Computed values

[r2SCAN+rVV10] P42/mnm TiO2(100) on P-6m2 WC(10-10) (remark: an idealized interface; this method failed its lab check): inverse interfacial capacitance density at fixed ionic positions = -0.3 m²/F, interface contribution to EOT (frozen ions) = -0.1 Å
[r2SCAN+rVV10 with HSE06 band edges] Mo(110) on Y2O3(110) (bixbyite structure): n-type barrier height = 2.00 eV
[r2SCAN+rVV10 with HSE06 band edges] nickel monoaluminide (110)/X1 oxyorthosilicate-structured lanthanum oxyorthosilicate (−101): n-type barrier height = 2.43 eV
[r2SCAN+rVV10] P21/m V2O5(001) on Fd-3m C(110): shortest interatomic distance across the interface = 1.39 Å